Formula, System, Theory, Remark, "Log10 of the reaction probability per collision from the gas (300 °C, if the layer doesn't block it)"
the reaction CH3CH2I* → CH3CHI* + H* on Ru(0001) precovered with 5.9 Cl per nm², 1.02 nm² cell, harmonic transition-state theory on RPBE//rev-vdW-DF2, "the barrier may be too high, as the path starts above the reactants' lowest state; any barrier to entering the layer is left out", -15.1
the reaction CH3OH* → CH2OH* + H* on Ir(211) precovered with 1.6 (EtCp) per nm², 1.82 nm² cell, harmonic transition-state theory on r2SCAN+rVV10//rev-vdW-DF2, "the same calculation in rev-vdW-DF2 missed its lab check on clean surfaces' barriers; the barrier may be too high, as the path starts above the reactants' lowest state; any barrier to entering the layer is left out", 0.0